Calculated properties

## Ti₂GaC MAX phase (#194), spin-orbit: if heavy
r2SCAN meta-GGA results
lowest principal resistivity ρ_min at 300 K (phonon scattering only): 10.79 μΩ·cm
ratio of the largest to the smallest principal resistivity: 4.91
phonon-limited resistivity at 77 K from the Ziman formula (r2SCAN, including any spin-orbit correction): 1.55 μΩ·cm
r2SCAN phonon-limited temperature coefficient of resistivity α at 300 K with any correction for spin-orbit coupling: 0.419 % per K
τ_Drude (300 K, r2SCAN, SOC-corrected where applicable): 22.3 fs
bare plasma frequency from the r2SCAN functional, after any correction for spin-orbit effects: 3.87 eV

## Na₂Ca₂N (#166)
r2SCAN meta-GGA results
lowest principal resistivity ρ_min at 300 K (phonon scattering only): 4.33 μΩ·cm

## Pd₃Zn₄ (#71), spin-orbit: if heavy
r2SCAN meta-GGA results
lowest principal resistivity ρ_min at 300 K (phonon scattering only): 4.87 μΩ·cm
ratio of the largest to the smallest principal resistivity: 1.74
phonon-limited resistivity at 77 K from the Ziman formula (r2SCAN, including any spin-orbit correction): 1.24 μΩ·cm
r2SCAN phonon-limited temperature coefficient of resistivity α at 300 K with any correction for spin-orbit coupling: 0.350 % per K
τ_Drude (300 K, r2SCAN, SOC-corrected where applicable): 16.0 fs
bare plasma frequency from the r2SCAN functional, after any correction for spin-orbit effects: 6.85 eV

## HoCo₂B₂ (#139)
r2SCAN meta-GGA results
lowest principal resistivity ρ_min at 300 K (phonon scattering only): 9.23 μΩ·cm
ratio of the largest to the smallest principal resistivity: 1.58
electrical resistivity due to phonon scattering at 77 K, calculated with Ziman's formula and the r2SCAN functional: 1.27 μΩ·cm
phonon-limited (1/ρ)(dρ/dT) at T = 300 K from r2SCAN: 0.433 % per K
electron transport lifetime τtr at 300 K (Drude model, r2SCAN): 19.9 fs
Drude plasma frequency calculated with r2SCAN: 4.49 eV

## ZrTiSi (#189)
r2SCAN meta-GGA results
lowest principal resistivity ρ_min at 300 K (phonon scattering only): 17.97 μΩ·cm
ratio of the largest to the smallest principal resistivity: 4.18
electrical resistivity due to phonon scattering at 77 K, calculated with Ziman's formula and the r2SCAN functional: 3.55 μΩ·cm
phonon-limited (1/ρ)(dρ/dT) at T = 300 K from r2SCAN: 0.399 % per K
electron transport lifetime τtr at 300 K (Drude model, r2SCAN): 19.7 fs
Drude plasma frequency calculated with r2SCAN: 2.61 eV

## Ni3CdGaGe (P-6m2), spin-orbit: if heavy
r2SCAN meta-GGA results
lowest principal resistivity ρ_min at 300 K (phonon scattering only): 6.63 μΩ·cm
ratio of the largest to the smallest principal resistivity: 4.08
phonon-limited resistivity at 77 K from the Ziman formula (r2SCAN, including any spin-orbit correction): 2.23 μΩ·cm
r2SCAN phonon-limited temperature coefficient of resistivity α at 300 K with any correction for spin-orbit coupling: 0.359 % per K
τ_Drude (300 K, r2SCAN, SOC-corrected where applicable): 12.3 fs
bare plasma frequency from the r2SCAN functional, after any correction for spin-orbit effects: 5.46 eV

## TiVB₂ (#38)
DFT (PBEsol) results
lowest principal resistivity ρ_min at 300 K (phonon scattering only): 7.36 μΩ·cm
ratio of the largest to the smallest principal resistivity: 2.72
ρph(77 K) from Ziman's resistivity formula: 0.47 μΩ·cm
temperature coefficient of the phonon-limited resistivity at 300 K: 0.497 % per K
Drude scattering time τ at 300 K: 19.6 fs
Drude plasma frequency ωp from PBEsol: 4.45 eV

## Sr₆Y₂ZrN₆ (#162), spin-orbit: if heavy
r2SCAN meta-GGA results
lowest principal resistivity ρ_min at 300 K (phonon scattering only): 23.22 μΩ·cm
ratio of the largest to the smallest principal resistivity: 18.23
phonon-limited resistivity at 77 K from the Ziman formula (r2SCAN, including any spin-orbit correction): 5.47 μΩ·cm
r2SCAN phonon-limited temperature coefficient of resistivity α at 300 K with any correction for spin-orbit coupling: 0.376 % per K
τ_Drude (300 K, r2SCAN, SOC-corrected where applicable): 25.3 fs
bare plasma frequency from the r2SCAN functional, after any correction for spin-orbit effects: 2.39 eV

## Ti₅Al₂C₃ MAX phase
r2SCAN meta-GGA results
lowest principal resistivity ρ_min at 300 K (phonon scattering only): 11.12 μΩ·cm
ratio of the largest to the smallest principal resistivity: 7.09
electrical resistivity due to phonon scattering at 77 K, calculated with Ziman's formula and the r2SCAN functional: 0.94 μΩ·cm
phonon-limited (1/ρ)(dρ/dT) at T = 300 K from r2SCAN: 0.452 % per K
electron transport lifetime τtr at 300 K (Drude model, r2SCAN): 26.3 fs
Drude plasma frequency calculated with r2SCAN: 3.45 eV

## LiAg₄ (#87)
r2SCAN meta-GGA results
lowest principal resistivity ρ_min at 300 K (phonon scattering only): 3.54 μΩ·cm
ratio of the largest to the smallest principal resistivity: 1.06
electrical resistivity due to phonon scattering at 77 K, calculated with Ziman's formula and the r2SCAN functional: 0.63 μΩ·cm
phonon-limited (1/ρ)(dρ/dT) at T = 300 K from r2SCAN: 0.361 % per K
electron transport lifetime τtr at 300 K (Drude model, r2SCAN): 24.5 fs
Drude plasma frequency calculated with r2SCAN: 7.43 eV

## Ca₂Cu₉Au (#47)
DFT (PBEsol) results
lowest principal resistivity ρ_min at 300 K (phonon scattering only): 4.71 μΩ·cm
ratio of the largest to the smallest principal resistivity: 1.67
ρph(77 K) from Ziman's resistivity formula: 1.09 μΩ·cm
temperature coefficient of the phonon-limited resistivity at 300 K: 0.357 % per K
Drude scattering time τ at 300 K: 20.2 fs
Drude plasma frequency ωp from PBEsol: 6.16 eV

## niobium hemicarbide (#164)
DFT (PBEsol) results
lowest principal resistivity ρ_min at 300 K (phonon scattering only): 33.64 μΩ·cm
ratio of the largest to the smallest principal resistivity: 1.06
ρph(77 K) from Ziman's resistivity formula: 4.32 μΩ·cm
temperature coefficient of the phonon-limited resistivity at 300 K: 0.401 % per K
Drude scattering time τ at 300 K: 13.4 fs
Drude plasma frequency ωp from PBEsol: 3.23 eV

## PbSc₃Te₆ (#12)
DFT (PBEsol) results
lowest principal resistivity ρ_min at 300 K (phonon scattering only): 33.44 μΩ·cm
ratio of the largest to the smallest principal resistivity: 71.63
ρph(77 K) from Ziman's resistivity formula: 9.59 μΩ·cm
temperature coefficient of the phonon-limited resistivity at 300 K: 0.352 % per K
Drude scattering time τ at 300 K: 18.1 fs
Drude plasma frequency ωp from PBEsol: 2.32 eV

## CaSc₄B₄ON₂ (#156)
r2SCAN meta-GGA results
lowest principal resistivity ρ_min at 300 K (phonon scattering only): 15.92 μΩ·cm

## calcium subnitride (#166), spin-orbit: if heavy
r2SCAN meta-GGA results
lowest principal resistivity ρ_min at 300 K (phonon scattering only): 6.66 μΩ·cm
ratio of the largest to the smallest principal resistivity: 21.10
phonon-limited resistivity at 77 K from the Ziman formula (r2SCAN, including any spin-orbit correction): 0.86 μΩ·cm
r2SCAN phonon-limited temperature coefficient of resistivity α at 300 K with any correction for spin-orbit coupling: 0.411 % per K
τ_Drude (300 K, r2SCAN, SOC-corrected where applicable): 63.1 fs
bare plasma frequency from the r2SCAN functional, after any correction for spin-orbit effects: 2.82 eV

## ScZr3Ru4 (Im-3m)
DFT (PBEsol) results
lowest principal resistivity ρ_min at 300 K (phonon scattering only): 4.15 μΩ·cm
ratio of the largest to the smallest principal resistivity: 1.00
ρph(77 K) from Ziman's resistivity formula: 0.55 μΩ·cm
temperature coefficient of the phonon-limited resistivity at 300 K: 0.371 % per K
Drude scattering time τ at 300 K: 40.5 fs
Drude plasma frequency ωp from PBEsol: 5.40 eV

## CaMgZn₄Al₄Ge₄ (#156)
r2SCAN meta-GGA results
lowest principal resistivity ρ_min at 300 K (phonon scattering only): 14.56 μΩ·cm

## CsK₈Br (#156)
r2SCAN meta-GGA results
lowest principal resistivity ρ_min at 300 K (phonon scattering only): 4.86 μΩ·cm
ratio of the largest to the smallest principal resistivity: 39.19
electrical resistivity due to phonon scattering at 77 K, calculated with Ziman's formula and the r2SCAN functional: 1.69 μΩ·cm
phonon-limited (1/ρ)(dρ/dT) at T = 300 K from r2SCAN: 0.338 % per K
electron transport lifetime τtr at 300 K (Drude model, r2SCAN): 65.5 fs
Drude plasma frequency calculated with r2SCAN: 3.22 eV

## alpha-zirconium monosilicide (#62)
r2SCAN meta-GGA results
lowest principal resistivity ρ_min at 300 K (phonon scattering only): 19.03 μΩ·cm

## L10 PdZn, spin-orbit: if heavy
r2SCAN meta-GGA results
lowest principal resistivity ρ_min at 300 K (phonon scattering only): 2.70 μΩ·cm
ratio of the largest to the smallest principal resistivity: 1.85
phonon-limited resistivity at 77 K from the Ziman formula (r2SCAN, including any spin-orbit correction): 0.71 μΩ·cm
r2SCAN phonon-limited temperature coefficient of resistivity α at 300 K with any correction for spin-orbit coupling: 0.352 % per K
τ_Drude (300 K, r2SCAN, SOC-corrected where applicable): 22.8 fs
bare plasma frequency from the r2SCAN functional, after any correction for spin-orbit effects: 7.43 eV

## Nb₃TcSi₈ (#123), spin-orbit: if heavy
r2SCAN meta-GGA results
lowest principal resistivity ρ_min at 300 K (phonon scattering only): 13.09 μΩ·cm
ratio of the largest to the smallest principal resistivity: 5.52
phonon-limited resistivity at 77 K from the Ziman formula (r2SCAN, including any spin-orbit correction): 1.40 μΩ·cm
r2SCAN phonon-limited temperature coefficient of resistivity α at 300 K with any correction for spin-orbit coupling: 0.415 % per K
τ_Drude (300 K, r2SCAN, SOC-corrected where applicable): 18.8 fs
bare plasma frequency from the r2SCAN functional, after any correction for spin-orbit effects: 3.80 eV

## Co₄Ni₃Cu (#187)
DFT (PBEsol) results
lowest principal resistivity ρ_min at 300 K (phonon scattering only): 2.65 μΩ·cm
average phonon-limited current spin polarization: 89 %
absolute value of the average spin polarisation of the phonon-limited current: 89 %
largest phonon-limited transport spin polarisation along any direction: 90 %

## BiSc2O2 (I4/mmm)
DFT (PBEsol) results
lowest principal resistivity ρ_min at 300 K (phonon scattering only): 23.41 μΩ·cm
ratio of the largest to the smallest principal resistivity: 171.81
ρph(77 K) from Ziman's resistivity formula: 8.49 μΩ·cm
temperature coefficient of the phonon-limited resistivity at 300 K: 0.338 % per K
Drude scattering time τ at 300 K: 5.6 fs
Drude plasma frequency ωp from PBEsol: 4.99 eV

## DyCuAu (#107)
DFT (PBEsol) results
lowest principal resistivity ρ_min at 300 K (phonon scattering only): 13.58 μΩ·cm
ratio of the largest to the smallest principal resistivity: 1.06
ρph(77 K) from Ziman's resistivity formula: 2.94 μΩ·cm
temperature coefficient of the phonon-limited resistivity at 300 K: 0.343 % per K
Drude scattering time τ at 300 K: 14.2 fs
Drude plasma frequency ωp from PBEsol: 4.99 eV

## Zr₂CN (#123)
r2SCAN meta-GGA results
lowest principal resistivity ρ_min at 300 K (phonon scattering only): 12.78 μΩ·cm
ratio of the largest to the smallest principal resistivity: 1.18
electrical resistivity due to phonon scattering at 77 K, calculated with Ziman's formula and the r2SCAN functional: 1.01 μΩ·cm
phonon-limited (1/ρ)(dρ/dT) at T = 300 K from r2SCAN: 0.467 % per K
electron transport lifetime τtr at 300 K (Drude model, r2SCAN): 9.0 fs
Drude plasma frequency calculated with r2SCAN: 6.18 eV

## NiZnAl4 (P4/mmm), spin-orbit: if heavy
r2SCAN meta-GGA results
lowest principal resistivity ρ_min at 300 K (phonon scattering only): 5.17 μΩ·cm
ratio of the largest to the smallest principal resistivity: 1.34
phonon-limited resistivity at 77 K from the Ziman formula (r2SCAN, including any spin-orbit correction): 0.56 μΩ·cm
r2SCAN phonon-limited temperature coefficient of resistivity α at 300 K with any correction for spin-orbit coupling: 0.399 % per K
τ_Drude (300 K, r2SCAN, SOC-corrected where applicable): 16.8 fs
bare plasma frequency from the r2SCAN functional, after any correction for spin-orbit effects: 7.17 eV

## Na2Sr2N (P-3m1), spin-orbit: if heavy
r2SCAN meta-GGA results
lowest principal resistivity ρ_min at 300 K (phonon scattering only): 5.80 μΩ·cm
ratio of the largest to the smallest principal resistivity: 217.48
phonon-limited resistivity at 77 K from the Ziman formula (r2SCAN, including any spin-orbit correction): 1.64 μΩ·cm
r2SCAN phonon-limited temperature coefficient of resistivity α at 300 K with any correction for spin-orbit coupling: 0.355 % per K
τ_Drude (300 K, r2SCAN, SOC-corrected where applicable): 39.3 fs
bare plasma frequency from the r2SCAN functional, after any correction for spin-orbit effects: 3.79 eV

## CsPt₁₀As₃ (#38)
r2SCAN meta-GGA results
lowest principal resistivity ρ_min at 300 K (phonon scattering only): 30.18 μΩ·cm
ratio of the largest to the smallest principal resistivity: 22.57
electrical resistivity due to phonon scattering at 77 K, calculated with Ziman's formula and the r2SCAN functional: 9.94 μΩ·cm
phonon-limited (1/ρ)(dρ/dT) at T = 300 K from r2SCAN: 0.343 % per K
electron transport lifetime τtr at 300 K (Drude model, r2SCAN): 9.8 fs
Drude plasma frequency calculated with r2SCAN: 3.30 eV

## Ni₇Pd (#123)
DFT (PBEsol) results
lowest principal resistivity ρ_min at 300 K (phonon scattering only): 2.12 μΩ·cm
average phonon-limited current spin polarization: 77 %
absolute value of the average spin polarisation of the phonon-limited current: 77 %
largest phonon-limited transport spin polarisation along any direction: 78 %

## MnNb3Se6 (P6322)
DFT (PBEsol) results
lowest principal resistivity ρ_min at 300 K (phonon scattering only): 81.96 μΩ·cm

## L12 scandium trialuminide (#221)
DFT (PBEsol) results
lowest principal resistivity ρ_min at 300 K (phonon scattering only): 6.33 μΩ·cm
ratio of the largest to the smallest principal resistivity: 1.00
ρph(77 K) from Ziman's resistivity formula: 0.47 μΩ·cm
temperature coefficient of the phonon-limited resistivity at 300 K: 0.410 % per K
Drude scattering time τ at 300 K: 23.3 fs
Drude plasma frequency ωp from PBEsol: 5.77 eV

## Sc₃SiSe₂ (#71)
DFT (PBEsol) results
lowest principal resistivity ρ_min at 300 K (phonon scattering only): 16.39 μΩ·cm
ratio of the largest to the smallest principal resistivity: 1.26
ρph(77 K) from Ziman's resistivity formula: 2.15 μΩ·cm
temperature coefficient of the phonon-limited resistivity at 300 K: 0.386 % per K
Drude scattering time τ at 300 K: 16.1 fs
Drude plasma frequency ωp from PBEsol: 4.01 eV